Computed values

At the DFT (PBE) level, Ta3Mo3N4(1 1 0) (P4mm, tetragonal) (8.6-Å-thick slab) shows a calculated band gap of 0.00 eV.
According to DFT (PBEsol), Pb5CdTe6 (C2/m, monoclinic) has a calculated band gap of 0.26 eV.
According to PBEsol+D3, SbGaSe2Te (R3m, rhombohedral) has a calculated band gap of 0.00 eV.
According to PBE+D3, CaMg (Cmmm, orthorhombic) has a calculated band gap of 0.00 eV.
According to hybrid DFT (HSE06), GeSb2STe3 (R3m, rhombohedral) (remark: doubtful: the gap is so narrow that the bands may be crossed or inverted) has a calculated band gap of 0.05 eV.
According to DFT-LDA, Zn2SSe(10-10) (P63mc, hexagonal) (16.8-Å-thick slab) has a calculated band gap of 1.42 eV.
According to DFT (r2SCAN), HfTiC (Cmmm) has a calculated band gap of 0.00 eV.
At the DFT (r2SCAN) level, PdZnAl4(11-20) (R-3m, rhombohedral) (6.2-Å-thick slab) shows a calculated band gap of 0.00 eV.
At the hybrid DFT (HSE06) level, MnTiO3 (R3c, rhombohedral) (remark: not the ground state) shows a calculated band gap of 2.68 eV.
According to HSE06@PBE, SnSi2Ge3 (I-4m2, tetragonal) has a calculated band gap of 0.76 eV.
At the PBE+D3(BJ) level, AlSb(1 1 0) (F-43m, cubic) (19.5-Å-thick slab) shows a calculated band gap of 0.61 eV. As measured, bulk AlSb (F-43m) has a band gap of 1.6 eV (300 K).
At the HSE06@PBE level, the (11-20) surface of CuPt-ordered InGaP2 (R3m) (4.0 Å film) shows a calculated band gap of 2.53 eV. When bulk InGaP2 (CuPt-ordered, R3m) is measured, the band gap is 1.8 eV (298 K, spontaneously ordered sample, approximate value).